Crystal  Space group  Functional  Result
AgF6Ta  P42/mcm  DFT (r2SCAN)  nearest neighbours (Ta–F) 1.91 Å; nearest neighbours (Ag–F) 2.40 Å
Sr2TmReO6  Fm-3m  DFT (r2SCAN)  nearest neighbours (Re–O) 1.95 Å; nearest neighbours (Tm–O) 2.15 Å; nearest neighbours (Sr–O) 2.90 Å